Simulation summary

NbSn₂ (Fddd) | DFT (r2SCAN) | density 8.12 g/cm³ | energy above competing phases -2 meV/atom | cohesive energy 4.43 eV/atom | states at Fermi level 0.54 per eV per atom; vs experimental value: density = 8.08 g/cm³
Rb₂RaMgBr₆ (Fm-3m) | r²SCAN+rVV10 | density 3.84 g/cm³ | energy above competing phases 123 meV/atom | cohesive energy 3.36 eV/atom
Cs₄AuI₃ (Pm-3m) | hybrid DFT (HSE06) | calculated least direct gap 3.91 eV
TlBiSe2 (R-3m) | hybrid DFT (HSE06) | calculated band gap 0.50 eV